DFT results

Y2Si3Ge3 (C2/m) (superlattice with a 2 + 2 repeat) was studied in HISS, where its calculated E_gap equals 0.0 eV. Nb2Mo4Co3Ru3 (Pmm2) (superlattice with a 2 + 2 repeat) was studied in SOGGA11, where its calculated E_gap equals 0.0 eV.